First-principles data

crystal & space group & theory & mass-specific heat capacity at 300 K [J/g·K] \\
\hline
orthorhombic Sc$_2$TeS$_2$ & Immm, No. 71 & r2SCAN+rVV10 & 0.409 \\